First-principles data

In5ZnZr6 in Cmmm, orthorhombic | r2SCAN | average partial charge on zirconium by Bader partitioning 0.89 e | average partial charge on zinc by Bader partitioning -0.80 e | average partial charge on indium by Bader partitioning -0.91 e
Ge2Pt5 in P4/mmm, tetragonal | r2SCAN | average partial charge on platinum by Bader partitioning -0.33 e | average partial charge on germanium by Bader partitioning 0.82 e
CaIn2Te4 in Cccm | r2SCAN+rVV10 | average partial charge on calcium by Bader partitioning 1.52 e | average partial charge on indium by Bader partitioning 0.82 e | average partial charge on tellurium by Bader partitioning -0.79 e
Gd2N4U in Pbam, orthorhombic | r2SCAN | average partial charge on gadolinium by Bader partitioning 1.91 e | average partial charge on uranium by Bader partitioning 2.52 e | average partial charge on nitrogen by Bader partitioning -1.58 e